First-principles data

r2SCAN run on monoclinic hafnium dioxide, tantalum-silicon pair (Ta(Hf)–Si(Hf)) (remark: some electrons of Si_Hf–Ta_Hf(-2) may be the host's own; some electrons of Si_Hf(-2) may be the host's own) finished: association energy ((Si(Hf)-Ta(Hf)) (q = -2) from Si(Hf) (q = -2) + Ta(Hf) (q = 0), isolated defects minus complex) = 0.14 eV